First-principles data

- amorphous InGaZnO4 of low density (4.75 g/cm³), In atom (with a share of the trapped electrons; neighbours O at 2.21, 2.31 and 2.37 Å; nearest metal In at 3.52 Å; 2.91 Å from the defect) at interstitial H (charge -1; as a hydroxyl; nearest metals Ga at 2.4 Å, Zn at 2.7 Å, In at 2.7 Å, In at 2.9 Å and Ga at 2.9 Å): DFT-r2SCAN (remark: such values missed their lab check, which had only other elements; a learned potential made the glass; it may ionize in a larger cell; metals trap two of the electrons, and in HSE06 such forms are almost never as stable as charge +1; the sign means little, as η is near 1) ¹¹⁵In C_Q 188 MHz, electric-field-gradient (EFG) asymmetry η 0.99